Simulation summary

| Crystal | Theory | Remark | Activation energy for adatom hopping in the second easiest direction [eV] |
|---|---|---|---|
| single tungsten adatom on a bare AlN(10-10) surface | HSE06//r2SCAN+rVV10 | the same calculation in r2SCAN+rVV10 missed its lab check on barriers; assumes that the spin changes freely along the path | 1.950 |